Crystal; Symmetry; System; Theory; Result
C5F2BrI2N; P21/c, no. 14; -; rVV10; "calculated density 3.455 g/cm³; mean NN distance 1.545 Å; a-axis length 7.092 Å; unit-cell parameter b 13.15 Å; cell length c 10.66 Å; conventional unit cell angle β 120.5 °"
scandium trihydride (ScH3); R-3c, no. 167; under 10 GPa; r2SCAN; "calculated density 2.292 g/cm³; mean NN distance 1.893 Å; ⟨d⟩ from the Sc site to its 6 NNs 1.893 Å"
Ba3Al2GeSi; C2/m; -; r2SCAN; "calculated density 4.227 g/cm³; mean NN distance 2.974 Å; a-axis length 6.725 Å; unit-cell parameter b 19.99 Å; cell length c 6.725 Å; conventional unit cell angle β 99.98 °"
NaScSn2O6; P4/mmm; -; r2SCAN; "calculated density 5.295 g/cm³; mean NN distance 2.145 Å; a-axis length 3.959 Å; cell length c 8.031 Å; ⟨d⟩ from the Sc site to its 12 NNs 2.653 Å"